Calculated properties

| formula | symmetry | functional | remark | energy of mixing from Gd2CuO4 and Y2CuO4 in the I4/mmm structure [meV/atom] |
|---|---|---|---|---|
| Cu2 Gd3 O8 Y1 | Amm2, #38 | PBEsol | doubtful: the cell and its end members may not have kept one structure | 0.318 |
| GdY3Cu2O8 | Amm2 | r²SCAN | doubtful: the cell and its end members may not have kept one structure | -5.303 |
| Cu1 Gd1 O4 Y1 | Cmcm, #63 | HSE06 | doubtful: it includes the strain energy of another functional's geometry | 1.525 |